| crystal | symmetry | case | functional | result |
|---|---|---|---|---|
| VSi2 | - | (0001) film, about 8 Å thick, with Ta for the outermost V | LDA | work function 4.14 eV |
| Mn3Cu2AuSn2 | Pm | - | AM05 | calculated band gap 0.00 eV |